First-principles data

Li3YBi2 (space group P-3m1) by r2SCAN+rVV10 -> ρ 6.52 g/cc, E_compound − E_competing phases -17 meV atom⁻¹, atomisation energy per atom 3.19 eV per atom, electronic density of states at the Fermi level N(EF) 0.02 per eV per atom
Sc₅Se₄Si (space group I4/m) by r²SCAN -> average volume per atom 20 A^3/atom
w-aluminum nitride by HSE06 -> phonon thermal conductivity along a at 300 K from the BTE with HSE06 force constants 351.21 W/m·K, κph,b (300 K, HSE06 BTE) 351.21 W/m·K, phonon thermal conductivity along c at 300 K from Boltzmann transport calculations with the HSE06 hybrid functional 314.69 W/m·K, phonon MFP at 50% of cumulative κL at 300 K from the HSE06 Boltzmann transport equation 275.5 nm, direction-averaged LTC in the isotopically pure limit at 300 K (phonon BTE at the HSE06 level) 339.36 W/m·K, relative weight of the four-phonon channel in the scattering of phonons that carry heat, from HSE06-based Boltzmann transport at 300 K 2.1 % [measured: thermal conductivity = 180 W/(m K) (substrate ceramic)]
Ta2Te3 (space group C2/m) by r2SCAN+D4 -> magnetic moment 0.0 Bohr magnetons per atom